Compound, Space group, System, Functional, Remark, Defect formation enthalpy ΔH_f [eV]
Al6GaP7, R3, "neutral Cu interstitial defect (Cu_i), 28-atom supercell, referenced to the pure elements", GGA-PBEsol, -, 1.7
Sc2InN3, P4/mmm, "neutral N vacancy (next to 4 In and 2 Sc), 48-atom cell, from the pure elements", r2SCAN+D3(BJ)-ATM, -, 2.1
Au9MnMg2, P4/mmm, "neutral Au vacancy defect (Vac_Au) (site 1 of 4), 24-atom supercell, referenced to the pure elements", HSE, doubtful: it includes the strain energy of another functional's geometry, 0.7
Ti3Si5C8, Pm, "neutral Si vacancy defect (Vac_Si) (site 5 of 5), 32-atom supercell, referenced to the pure elements", r2SCAN+D3(BJ)-ATM, "doubtful: the cell, or its vacuum, may be too small for this result", 6.6
ZnPtIrMg, F-43m, "neutral Mg on the Ir site (Mg_Ir), 32-atom supercell, referenced to the pure elements", r²SCAN, -, -0.3
Cd4AsSe2I, I-42m, "neutral Cd vacancy defect (Vac_Cd), 32-atom supercell, referenced to the pure elements", HSE, doubtful: it includes the strain energy of another functional's geometry, 3.3
Pt5W, R32, "neutral Pt vacancy defect (Vac_Pt) (next to 9 Pt and 3 W), 24-atom simulation cell, W-rich chemical potentials", LAK, doubtful: it includes the strain energy of another functional's geometry, 0.4
Y2Pt2In3, C2/m, "neutral Y vacancy, 28-atom cell, from the pure elements", PET-MAD-S 1.6 (machine-learned potential), -, 3.3